Computed values

Formula & Space group & Case & Method & Remark & Result \\
\hline
Fe5Pd7 & C2/m & (100) surface, 19.8 Å film & GGA-PBEsol & - & WF 4.51 eV \\
Bi$_{2}$SSe$_{2}$ & No. 62 & (001) surface plane, 5.8-Å-thick slab & MS0 & - & electron affinity 4.33 eV \\
Co4Pd3Ni3 & Cm & - & r²SCAN & - & lattice parameter a 15.90 Å; b 2.602 Å; unit cell dimension c 6.091 Å \\
La$_{8}$Ge$_{5}$Bi & No. 82 & neutral La-site vacancy (10-fold site), 28-atom cell, chemical potentials of the pure elements & GGA-PBEsol & - & defect formation energy 2.65 eV \\
CuAuAl2Se4 & I-4 & - & r²SCAN & - & Θ$_{D}$ (elastic) 205.6 K \\
SnGeSe$_{3}$ & No. 162 & - & DFT-LDA & - & N(E) within ~0.4 eV of E$_{F}$ 0.367 states/eV per atom \\
Hf3Ti2S5Se5 & Cm & sheet, 1 layer & rVV10 & - & cleaving energy 0.37 J/m² \\
TiSn$_{2}$PtS$_{8}$ (titanium tin platinum sulfide) & No. 10 & neutral S-site vacancy (next to 2 Sn and 1 Ti), 24 atoms per supercell & r2SCAN+D3(BJ) & - & N(E) within ~0.4 eV of E$_{F}$ 0.132 states/eV per atom \\
Nb2Mo3 & R-3m & neutral Nb vacancy, 35-atom cell, Nb-rich & GGA-PBEsol & - & defect formation energy 4.25 eV \\
Rh$_{3}$Sn$_{7}$ intermetallic & No. 229 & neutral Sn-site vacancy (7-fold site), 40-atom supercell, Sn-rich conditions & optB88-vdW & doubtful: it includes the strain energy of another functional's geometry & defect formation energy 0.14 eV \\
Y$_{3}$PAs$_{2}$ & No. 12 & - & r²SCAN & - & V/N 24.1 A^3/atom \\
BaAs$_{2}$O$_{6}$ & No. 15 & - & HSE & - & calculated largest spacing between adjacent energy levels near the Fermi level 4.981 eV; calculated gap between the highest occupied and lowest unoccupied levels 4.981 eV \\